Relaxed structures from a DFT study of these cases:
- an O vacancy with added H near the interface of monoclinic HfO2(001) on amorphous SiO2
- an O vacancy near the interface of monoclinic HfO2(001) on amorphous SiO2

They can include metastable forms and reference structures, such as a clean host or a free molecule. Learned potentials proposed many of the starting structures, and made any amorphous part.

A periodic cell (HHf50O177Si39, charge +3), relaxed in r2SCAN:
267
Lattice="11.4649 0 0 0.1224 11.5557 0 0 0 26.6217" pbc="T T T"
O 0.548 4.072 0.043
O 10.489 1.84 0.1
O 2.913 8.624 0.121
O 7.959 8.851 0.129
O 3.454 11.309 0.095
O 1.181 6.728 0.2
O 6.15 4.136 0.293
O 2.797 2.285 0.504
O 0.615 9.309 0.526
O 7.465 0.266 0.609
O 9.678 5.285 0.56
Hf 5.696 11.401 0.656
O 5.491 6.994 0.771
Hf 3.579 6.765 0.955
Hf 10.022 9.012 0.975
Hf 0.79 2.229 1.202
Hf 7.762 4.494 1.221
Hf 4.726 3.17 1.349
Hf 9.136 0.786 1.389
Hf 0.155 5.577 1.57
Hf 2.429 10.095 1.553
Hf 6.85 7.994 1.675
O 1.21 0.312 1.788
O 8.322 2.695 1.822
O 3.632 4.881 1.764
O 5.874 9.732 1.9
O 10.663 7.354 2.021
O 5.491 1.452 2.357
O 10.149 10.695 2.417
O 0.932 3.77 2.537
O 7.774 6.164 2.465
O 3.316 8.355 2.592
O 10.828 1.749 2.731
O 8.64 8.67 2.739
O 6.318 4.029 2.821
O 1.704 6.273 2.818
O 3.873 10.963 2.794
O 3.55 2.834 3.228
O 10.345 5.107 3.241
O 8.145 0.548 3.28
O 1.256 9.726 3.277
O 5.918 7.578 3.509
Hf 0.347 11.549 3.635
Hf 7.157 2.29 3.662
Hf 2.647 4.607 3.67
Hf 9.52 6.96 3.7
Hf 4.863 9.343 3.739
Hf 3.997 1.049 4.016
Hf 10.875 3.345 4.129
Hf 1.795 7.929 4.112
Hf 8.695 10.306 4.091
Hf 6.346 5.684 4.152
O 1.959 0.764 4.422
O 8.874 2.995 4.546
O 4.345 5.388 4.479
O 6.69 10.019 4.481
O 11.251 7.542 4.589
O 5.884 1.303 5.049
O 1.32 3.619 5.098
O 8.239 5.913 5.125
O 10.57 10.531 5.079
O 3.671 8.227 5.173
O 11.156 1.448 5.319
O 6.616 3.768 5.393
O 2.078 6.065 5.41
O 8.972 8.379 5.394
O 4.401 10.704 5.365
O 3.616 2.043 5.913
O 1.391 8.984 5.922
O 8.306 11.337 5.943
O 10.514 4.394 5.951
O 5.981 6.587 6.066
Hf 1.611 1.726 6.241
Hf 8.505 4.046 6.328
Hf 3.956 6.351 6.343
Hf 10.881 8.627 6.325
Hf 6.314 10.955 6.284
Hf 9.94 0.412 6.71
Hf 5.344 2.73 6.7
Hf 0.789 5.066 6.737
Hf 3.143 9.634 6.727
Hf 7.719 7.349 6.767
O 4.379 4.51 7.13
O 6.752 9.128 7.131
O 2.196 11.443 7.073
O 9.081 2.274 7.259
O 11.347 6.861 7.259
O 6.27 1.045 7.695
O 1.654 3.368 7.71
O 10.914 10.273 7.697
O 8.596 5.66 7.773
O 4.039 7.947 7.786
O 0.129 1.292 7.882
O 7.041 3.611 7.992
O 2.46 5.922 8.025
O 4.818 10.511 7.957
O 9.373 8.201 8.068
O 2.007 9.255 8.501
O 8.862 0.058 8.571
O 4.289 2.393 8.565
O 11.114 4.697 8.608
O 6.696 7.042 8.703
Hf 1.122 11.075 8.826
Hf 7.914 1.835 8.905
Hf 3.348 4.199 8.921
Hf 5.705 8.807 8.949
Hf 10.239 6.511 9.021
Hf 4.74 0.561 9.289
Hf 0.181 2.891 9.278
Hf 7.121 5.199 9.383
Hf 2.553 7.528 9.403
Hf 9.412 9.814 9.401
O 2.768 0.122 9.737
O 5.121 4.891 9.812
O 7.42 9.553 9.782
O 0.533 7.118 9.97
O 9.674 2.108 10.188
O 6.612 0.81 10.293
O 0.537 1.038 10.307
O 2.018 3.145 10.268
O 11.29 10.165 10.349
O 8.978 5.396 10.398
O 4.42 7.733 10.408
O 7.391 3.284 10.52
O 2.837 5.559 10.588
O 5.138 10.187 10.578
O 9.715 7.956 10.772
O 4.335 1.534 11.116
O 2.131 8.87 11.086
O 11.238 3.848 11.219
O 9.015 10.893 11.263
Hf 2.312 1.289 11.388
O 6.734 6.13 11.495
Hf 10.49 0.481 11.555
Hf 9.198 3.686 11.613
Hf 4.729 5.888 11.573
Hf 0.196 8.257 11.626
Hf 7.057 10.472 11.646
Hf 6.147 2.199 11.798
Hf 3.846 9.412 11.949
Hf 1.533 4.586 11.987
Hf 8.414 7.045 12.285
O 5.029 3.865 12.406
O 7.503 8.765 12.437
O 1.498 6.827 12.477
O 2.744 11.085 12.529
O 0.692 0.803 12.745
O 2.549 2.905 12.796
O 7.224 0.708 12.915
O 9.647 1.761 12.946
O 4.034 7.646 12.987
O 11.217 10.233 12.986
O 7.595 3.133 13.066
O 9.354 5.071 13.057
O 5.366 10.586 13.091
O 3.297 5.32 13.194
O 10.53 7.21 13.192
Si 3.994 3.192 13.502
Si 2.729 6.8 13.541
Si 1.354 10.97 13.521
O 4.8 1.679 13.612
O 0.456 4.835 13.637
Si 8.211 1.776 13.717
H 10.684 9.885 13.72
O 1.832 9.311 13.848
Si 10.602 5.686 13.912
Si 4.992 0.138 14.258
O 8.044 6.939 14.324
O 3.915 3.623 15.009
O 3.814 11.205 15.036
O 2.283 7.145 15.064
O 1.317 11.471 15.091
O 8.157 1.709 15.329
Si 1.636 8.611 15.323
O 6.092 0.253 15.42
O 10.336 5.484 15.522
O 8.922 9.235 15.488
Si 8.129 7.789 15.628
O 11.5 8.601 15.596
Si 2.587 11.075 16.053
Si 6.837 1.4 16.281
O 5.949 2.749 16.444
O 2.371 9.5 16.445
Si 4.571 3.613 16.473
Si 10.195 8.909 16.46
O 6.864 7.727 16.561
O 4.79 5.169 16.82
O 9.445 7.385 16.851
Si 10.391 5.943 17.054
O 2.736 0.385 17.342
O 3.435 2.971 17.404
O 0.309 6.621 17.501
O 10.421 9.942 17.618
O 7.159 0.806 17.742
O 4.593 7.73 17.656
O 6.347 9.92 17.796
Si 6.086 8.34 17.853
Si 4.25 6.164 17.978
Si 2.894 1.719 18.247
O 9.947 4.906 18.218
O 2.682 5.987 18.218
Si 7.033 11.074 18.723
O 1.414 2.014 18.773
Si 1.259 6.378 18.816
Si 10.111 10.536 19.124
O 10.771 0.377 19.25
O 5.045 5.722 19.301
O 6.647 7.804 19.275
O 8.506 10.656 19.277
O 3.986 1.473 19.378
O 1.289 7.745 19.64
Si 10.64 4.443 19.695
O 0.624 5.169 19.672
Si 0.279 1.547 19.822
O 10.795 2.856 19.919
O 5.98 11.289 19.924
Si 6.164 6.516 20.144
O 10.741 9.438 20.12
O 7.427 5.565 20.368
O 1.827 10.156 20.462
Si 4.787 0.767 20.582
Si 0.759 8.935 20.578
O 9.799 4.945 20.966
O 1.055 1.024 21.165
O 5.749 1.834 21.299
O 3.615 0.116 21.523
Si 8.324 5.038 21.607
O 5.475 6.897 21.561
Si 2.143 11.31 21.579
O 5.212 4.267 21.956
O 7.72 3.593 22.093
O 0.653 8.454 22.111
Si 6.198 3.023 22.281
Si 5.027 5.74 22.609
O 8.303 6.153 22.795
O 1.683 10.68 23.022
O 3.53 5.863 23.129
Si 0.784 9.358 23.447
O 5.992 2.408 23.776
O 5.984 5.806 23.912
O 10.791 9.783 23.974
Si 7.377 6.569 24.076
O 10.135 0.68 24.325
O 1.694 4.686 24.348
O 7.116 8.137 24.3
O 11.242 2.969 24.403
O 8.291 10.392 24.503
O 3.502 1.392 24.564
Si 3.21 5.155 24.561
O 1.403 8.446 24.621
Si 4.789 2.39 24.84
O 10.683 5.478 24.763
Si 9.818 10.748 24.808
O 4.131 3.855 24.89
Si 0.324 4.347 25.054
Si 11.09 1.6 25.2
Si 7.287 9.402 25.307
O 8.119 5.998 25.413
O 1.12 1.06 25.694
O 3.465 6.168 25.741
O 5.948 10.182 25.721
Si 9.688 6.196 25.806
Si 2.76 1.073 25.97
O 10.142 7.709 26.023
Si 1.413 8.215 26.21
O 5.223 1.805 26.318
O 9.988 10.761 26.433

A periodic cell (HHf50O177Si39, charge +1), relaxed in r2SCAN:
267
Lattice="11.4649 0 0 0.1224 11.5557 0 0 0 26.6217" pbc="T T T"
O 0.539 4.082 0.048
O 10.481 1.843 0.101
O 2.889 8.635 0.12
O 7.936 8.855 0.136
O 3.443 11.315 0.096
O 1.158 6.738 0.191
O 6.119 4.152 0.278
O 2.775 2.291 0.498
O 0.591 9.318 0.524
O 7.453 0.252 0.622
O 9.668 5.288 0.572
Hf 5.678 11.41 0.675
O 5.451 7.001 0.794
Hf 3.537 6.773 0.978
Hf 9.995 9.027 0.987
Hf 0.773 2.238 1.218
Hf 7.728 4.507 1.216
Hf 9.116 0.804 1.405
Hf 4.708 3.183 1.359
Hf 0.137 5.591 1.587
Hf 2.406 10.103 1.566
Hf 6.817 8.003 1.692
O 1.19 0.323 1.786
O 8.287 2.702 1.79
O 3.595 4.881 1.752
O 5.835 9.738 1.891
O 10.635 7.368 2.011
O 5.465 1.453 2.343
O 10.123 10.703 2.406
O 0.91 3.778 2.541
O 7.747 6.172 2.459
O 3.289 8.365 2.592
O 10.805 1.758 2.734
O 8.611 8.681 2.74
O 6.282 4.039 2.801
O 1.695 6.289 2.809
O 3.845 10.973 2.801
O 3.537 2.85 3.235
O 8.141 0.576 3.3
O 10.351 5.14 3.257
O 1.234 9.743 3.28
O 5.899 7.599 3.521
Hf 0.198 0.009 3.655
Hf 7.125 2.311 3.671
Hf 2.618 4.619 3.692
Hf 9.494 6.979 3.716
Hf 4.829 9.359 3.763
Hf 3.961 1.058 4.035
Hf 10.851 3.36 4.147
Hf 1.769 7.942 4.136
Hf 8.656 10.314 4.109
Hf 6.315 5.693 4.164
O 1.924 0.783 4.424
O 8.839 3.072 4.477
O 4.314 5.413 4.464
O 6.646 10.053 4.462
O 11.223 7.571 4.577
O 5.856 1.319 5.033
O 1.302 3.64 5.099
O 8.212 5.935 5.114
O 10.542 10.556 5.068
O 3.642 8.252 5.179
O 11.127 1.472 5.33
O 6.576 3.781 5.366
O 2.053 6.088 5.405
O 8.943 8.393 5.394
O 4.362 10.724 5.375
O 3.581 2.035 5.919
O 1.357 8.994 5.93
O 10.486 4.375 5.97
O 8.273 11.273 5.968
O 5.953 6.575 6.07
Hf 1.573 1.737 6.281
Hf 8.462 4.06 6.324
Hf 10.844 8.64 6.348
Hf 6.269 10.961 6.311
Hf 3.922 6.361 6.368
Hf 9.895 0.428 6.72
Hf 5.307 2.74 6.708
Hf 0.763 5.081 6.763
Hf 7.689 7.357 6.79
Hf 3.097 9.658 6.764
O 8.911 2.215 7.082
O 4.321 4.508 7.109
O 6.686 9.122 7.106
O 2.134 11.454 7.079
O 11.318 6.883 7.24
O 6.194 1.045 7.665
O 1.631 3.369 7.707
O 10.873 10.278 7.693
O 8.572 5.656 7.762
O 3.997 7.956 7.785
O 0.084 1.305 7.917
O 6.992 3.638 7.962
O 2.433 5.931 8.024
O 4.767 10.516 7.979
O 9.341 8.205 8.076
O 1.981 9.29 8.531
O 8.868 0.117 8.598
O 4.264 2.412 8.573
O 11.161 4.759 8.605
O 6.67 7.057 8.693
Hf 7.873 1.889 8.884
Hf 3.297 4.199 8.939
Hf 1.05 11.11 8.882
Hf 5.657 8.813 8.966
Hf 10.233 6.531 9.062
Hf 4.688 0.584 9.325
Hf 0.11 2.923 9.329
Hf 7.102 5.211 9.392
Hf 2.513 7.543 9.436
Hf 9.384 9.844 9.405
O 2.674 0.199 9.727
O 7.383 9.577 9.728
O 9.584 2.584 9.752
O 5.079 4.92 9.767
O 0.523 7.123 9.982
O 6.596 0.827 10.253
O 2.002 3.121 10.299
O 11.282 10.1 10.319
O 8.938 5.496 10.397
O 4.415 7.721 10.403
O 0.36 1.025 10.461
O 7.297 3.322 10.521
O 2.798 5.559 10.598
O 5.095 10.185 10.598
O 9.713 7.974 10.805
O 4.304 1.494 11.148
O 2.145 8.806 11.129
O 11.229 3.927 11.205
O 9.008 10.813 11.262
Hf 2.256 1.283 11.457
O 6.709 6.096 11.479
Hf 9.157 3.63 11.579
Hf 4.723 5.855 11.564
Hf 7.025 10.427 11.638
Hf 0.186 8.245 11.719
Hf 6.187 2.156 11.838
Hf 10.618 0.086 11.873
Hf 1.51 4.567 12.002
Hf 3.859 9.347 12.012
Hf 8.42 7.004 12.25
O 5.068 3.85 12.399
O 7.416 8.689 12.373
O 9.735 1.847 12.488
O 2.791 11.048 12.501
O 1.503 6.807 12.576
O 7.188 0.585 12.838
O 2.558 2.894 12.817
O 0.111 10.032 12.914
O 0.792 0.781 12.955
O 7.721 2.891 13.023
O 9.288 5.034 13.038
O 4.099 7.53 12.977
O 3.298 5.245 13.194
O 10.511 7.13 13.198
O 5.336 10.517 13.154
Si 4.015 3.199 13.487
Si 8.471 1.424 13.598
O 4.829 1.678 13.617
Si 2.781 6.734 13.576
Si 1.462 10.845 13.566
O 0.417 4.765 13.654
H 9.306 0.112 13.818
Si 10.549 5.604 13.899
O 2.194 9.255 13.94
Si 5.031 0.141 14.264
O 8.059 6.947 14.324
O 3.98 3.638 14.997
O 2.443 7.054 15.135
O 3.859 11.346 15.132
O 8.256 1.719 15.24
O 1.352 11.27 15.18
O 6.185 0.233 15.374
Si 1.85 8.549 15.379
O 10.291 5.388 15.521
O 9.047 9.207 15.459
Si 8.239 7.781 15.623
O 0.24 8.526 15.617
Si 2.654 11.012 16.124
Si 6.966 1.405 16.172
O 6.037 2.73 16.4
Si 4.653 3.563 16.442
Si 10.355 8.895 16.376
O 2.574 9.421 16.53
O 7.019 7.713 16.627
O 9.59 7.373 16.823
O 4.853 5.109 16.854
Si 10.443 5.888 17.03
O 3.509 2.883 17.344
O 0.42 6.457 17.444
O 2.711 0.302 17.457
O 4.692 7.681 17.637
O 10.546 9.917 17.563
O 7.249 0.81 17.662
O 6.371 9.921 17.773
Si 6.165 8.333 17.855
Si 4.333 6.126 17.988
Si 2.929 1.696 18.242
O 9.976 4.907 18.248
O 2.773 5.964 18.296
Si 7.098 11.097 18.64
O 1.46 2.079 18.76
Si 1.308 6.316 18.805
Si 10.179 10.531 19.038
O 10.838 0.375 19.181
O 8.572 10.649 19.186
O 5.139 5.709 19.314
O 6.679 7.845 19.319
O 4.005 1.509 19.407
O 1.255 7.708 19.597
Si 10.671 4.426 19.71
O 0.665 5.135 19.7
Si 0.328 1.544 19.781
O 10.823 2.834 19.932
O 6.061 11.342 19.861
O 10.774 9.46 20.09
Si 6.215 6.542 20.167
O 7.489 5.609 20.406
O 1.882 10.097 20.434
Si 0.774 8.911 20.544
Si 4.84 0.762 20.558
O 9.836 4.915 21
O 1.118 0.983 21.106
O 5.777 1.82 21.326
O 3.676 0.056 21.481
Si 2.197 11.266 21.532
Si 8.362 5.043 21.639
O 5.494 6.899 21.576
O 5.213 4.263 21.951
O 7.725 3.605 22.112
O 0.656 8.444 22.085
Si 6.204 3.026 22.294
Si 5.033 5.735 22.611
O 8.334 6.15 22.836
O 1.718 10.657 22.981
O 3.536 5.871 23.131
Si 0.789 9.359 23.419
O 5.987 2.426 23.793
O 5.996 5.786 23.91
O 10.8 9.814 23.931
Si 7.377 6.566 24.097
O 10.116 0.693 24.325
O 1.676 4.717 24.346
O 7.096 8.132 24.314
O 11.244 2.973 24.41
O 8.292 10.373 24.488
O 3.492 1.4 24.567
Si 3.196 5.175 24.567
O 1.384 8.455 24.614
Si 4.775 2.402 24.85
O 10.659 5.475 24.772
Si 9.816 10.749 24.796
O 4.107 3.864 24.878
Si 0.314 4.356 25.065
Si 11.081 1.602 25.205
Si 7.275 9.408 25.314
O 8.101 5.997 25.442
O 1.109 1.045 25.676
O 3.453 6.186 25.744
O 5.943 10.204 25.711
Si 9.677 6.203 25.825
Si 2.744 1.075 25.972
O 10.119 7.721 26.012
Si 1.39 8.228 26.208
O 5.209 1.818 26.322
O 9.982 10.758 26.414

A periodic cell (HHf50O177Si39, charge +3), relaxed in r2SCAN:
267
Lattice="11.4649 0 0 0.1224 11.5557 0 0 0 26.6217" pbc="T T T"
O 0.538 4.073 0.037
O 10.482 1.837 0.09
O 2.9 8.629 0.109
O 7.945 8.854 0.124
O 3.443 11.309 0.09
O 1.177 6.727 0.194
O 6.123 4.143 0.278
O 2.781 2.285 0.497
O 0.6 9.307 0.518
O 7.454 0.255 0.611
O 9.668 5.283 0.562
Hf 5.681 11.402 0.656
O 5.48 6.992 0.763
Hf 3.567 6.768 0.937
Hf 10.006 9.017 0.969
Hf 0.778 2.231 1.2
Hf 7.737 4.501 1.205
Hf 4.709 3.177 1.349
Hf 9.122 0.793 1.385
Hf 2.412 10.096 1.548
Hf 0.142 5.579 1.568
O 3.603 4.887 1.75
Hf 6.833 7.998 1.673
O 1.192 0.312 1.78
O 8.296 2.697 1.798
O 5.848 9.73 1.888
O 10.647 7.359 2.011
O 5.473 1.453 2.351
O 10.131 10.697 2.405
O 0.916 3.77 2.531
O 7.757 6.166 2.456
O 3.296 8.354 2.582
O 10.812 1.752 2.729
O 8.622 8.674 2.732
O 6.293 4.036 2.803
O 1.68 6.276 2.822
O 3.852 10.966 2.789
O 3.539 2.844 3.228
O 10.341 5.119 3.242
O 8.139 0.561 3.283
O 1.242 9.732 3.276
O 5.902 7.585 3.504
Hf 7.135 2.298 3.65
Hf 0.33 11.553 3.633
Hf 2.626 4.614 3.671
Hf 9.503 6.965 3.694
Hf 4.838 9.346 3.735
Hf 3.973 1.052 4.012
Hf 10.859 3.351 4.125
Hf 6.324 5.688 4.143
Hf 1.775 7.931 4.112
Hf 8.672 10.309 4.085
O 1.935 0.78 4.414
O 8.851 3.033 4.504
O 4.323 5.403 4.467
O 6.662 10.034 4.463
O 11.23 7.551 4.584
O 5.864 1.309 5.036
O 1.304 3.627 5.093
O 8.218 5.924 5.114
O 10.55 10.539 5.066
O 3.649 8.236 5.17
O 11.136 1.459 5.329
O 6.588 3.775 5.37
O 2.06 6.073 5.413
O 8.95 8.385 5.39
O 4.371 10.71 5.361
O 3.593 2.032 5.915
O 1.368 8.979 5.928
O 8.284 11.309 5.946
O 10.495 4.388 5.956
O 5.962 6.585 6.063
Hf 1.588 1.732 6.251
Hf 8.479 4.055 6.305
Hf 3.935 6.358 6.344
Hf 10.857 8.633 6.324
Hf 6.285 10.966 6.274
Hf 9.909 0.419 6.7
Hf 5.319 2.74 6.686
Hf 0.771 5.067 6.739
Hf 3.113 9.644 6.729
Hf 7.699 7.354 6.762
O 4.335 4.511 7.112
O 6.72 9.133 7.115
O 2.138 11.436 7.059
O 8.989 2.244 7.159
O 11.33 6.872 7.26
O 6.218 1.048 7.674
O 1.636 3.369 7.701
O 10.882 10.279 7.684
O 8.582 5.664 7.765
O 4.012 7.952 7.785
O 0.1 1.296 7.922
O 7.013 3.632 7.964
O 2.436 5.927 8.035
O 4.781 10.518 7.953
O 9.353 8.206 8.073
O 1.994 9.275 8.527
O 8.85 0.088 8.583
O 4.28 2.417 8.565
O 11.125 4.716 8.612
O 6.681 7.057 8.692
Hf 1.079 11.089 8.84
Hf 7.892 1.872 8.88
Hf 3.309 4.198 8.916
Hf 5.683 8.818 8.93
Hf 10.236 6.517 9.027
Hf 4.711 0.578 9.272
Hf 0.115 2.896 9.302
Hf 7.105 5.208 9.361
Hf 2.521 7.532 9.411
Hf 9.389 9.833 9.378
O 2.702 0.223 9.687
O 5.092 4.93 9.771
O 7.398 9.572 9.762
O 9.615 2.399 9.932
O 0.525 7.088 9.998
O 6.596 0.82 10.278
O 1.982 3.134 10.274
O 11.274 10.095 10.299
O 0.419 1.011 10.449
O 8.957 5.414 10.397
O 4.419 7.744 10.406
O 7.309 3.314 10.509
O 2.82 5.558 10.621
O 5.113 10.201 10.566
O 9.7 7.951 10.801
O 4.307 1.541 11.103
O 2.139 8.792 11.133
O 11.221 3.866 11.243
O 9.016 10.863 11.284
Hf 2.295 1.317 11.406
Hf 9.174 3.683 11.55
Hf 4.742 5.883 11.549
O 6.73 6.128 11.475
Hf 7.038 10.46 11.628
Hf 0.174 8.228 11.684
Hf 10.631 0.145 11.774
Hf 6.123 2.192 11.786
Hf 3.885 9.332 11.936
Hf 1.497 4.59 11.988
Hf 8.408 7.038 12.277
O 5.059 3.902 12.391
O 7.426 8.736 12.406
O 2.754 11.022 12.385
O 1.517 6.813 12.594
O 2.546 2.932 12.782
O 7.172 0.657 12.914
O 9.659 1.598 12.896
O 11.521 10.098 12.864
O 0.814 0.815 12.983
O 7.649 3.063 13.018
O 9.325 5.038 13.049
O 4.082 7.552 12.988
O 5.312 10.581 13.11
O 10.525 7.154 13.203
O 3.312 5.232 13.26
Si 1.454 10.84 13.434
Si 3.97 3.318 13.488
O 4.814 1.747 13.569
Si 2.786 6.736 13.598
Si 8.229 1.69 13.661
O 0.436 4.784 13.664
Si 10.572 5.63 13.915
O 2.104 9.378 14.009
Si 4.973 0.212 14.204
O 8.066 6.951 14.329
O 3.702 11.418 14.95
O 3.879 3.546 15.047
O 2.427 7.133 15.137
H 0.795 0.756 15.218
O 1.26 11.404 15.243
O 8.162 1.636 15.28
O 6.008 0.274 15.433
Si 1.789 8.593 15.409
O 10.307 5.425 15.532
O 9.009 9.225 15.474
Si 8.21 7.79 15.633
O 0.193 8.587 15.652
Si 2.72 11.082 16.148
Si 6.841 1.399 16.246
O 6.006 2.784 16.414
Si 10.297 8.915 16.424
Si 4.615 3.624 16.465
O 2.512 9.526 16.527
O 6.97 7.716 16.603
O 4.809 5.197 16.752
O 9.554 7.39 16.841
Si 10.439 5.914 17.051
O 2.855 0.426 17.401
O 3.527 3.014 17.477
O 0.405 6.517 17.456
O 4.663 7.73 17.648
O 10.492 9.966 17.58
O 7.167 0.815 17.71
O 6.386 9.919 17.785
Si 6.157 8.335 17.865
Si 4.32 6.162 17.957
O 9.983 4.917 18.25
Si 2.97 1.775 18.318
O 2.764 5.993 18.273
Si 7.066 11.086 18.698
O 1.455 2.031 18.756
Si 1.31 6.351 18.813
Si 10.157 10.551 19.084
O 10.826 0.389 19.214
O 5.169 5.681 19.231
O 8.552 10.684 19.232
O 6.694 7.815 19.302
O 4.019 1.531 19.478
O 1.277 7.745 19.595
Si 10.681 4.447 19.721
O 0.673 5.16 19.693
Si 0.325 1.551 19.818
O 10.841 2.856 19.93
O 6.009 11.297 19.897
Si 6.221 6.5 20.136
O 10.766 9.457 20.095
O 7.492 5.569 20.389
O 1.862 10.136 20.447
Si 4.841 0.752 20.626
Si 0.775 8.93 20.557
O 9.848 4.935 21.005
O 1.117 1.012 21.141
O 5.826 1.78 21.364
O 3.662 0.067 21.533
O 5.47 6.857 21.524
Si 8.369 5.04 21.641
Si 2.183 11.282 21.572
O 5.235 4.23 21.938
O 7.754 3.597 22.125
O 0.658 8.447 22.088
Si 6.237 3.012 22.314
Si 5.032 5.706 22.585
O 8.329 6.161 22.819
O 1.696 10.661 23.006
O 3.534 5.831 23.099
Si 0.78 9.348 23.431
O 6.011 2.429 23.815
O 5.992 5.786 23.884
O 10.788 9.789 23.944
Si 7.372 6.566 24.084
O 10.127 0.68 24.313
O 1.678 4.707 24.34
O 7.092 8.131 24.304
O 11.242 2.966 24.396
Si 3.2 5.16 24.547
O 8.286 10.379 24.486
O 3.505 1.393 24.562
O 1.386 8.436 24.61
O 10.661 5.469 24.76
Si 9.812 10.744 24.792
Si 4.784 2.397 24.852
O 4.112 3.856 24.886
Si 0.314 4.348 25.05
Si 11.083 1.597 25.191
Si 7.275 9.404 25.302
O 8.099 5.994 25.427
O 1.113 1.052 25.677
O 3.464 6.188 25.712
O 5.941 10.193 25.709
Si 9.675 6.194 25.809
Si 2.751 1.072 25.964
O 10.129 7.707 26.013
Si 1.4 8.214 26.202
O 5.21 1.809 26.327
O 9.981 10.757 26.414
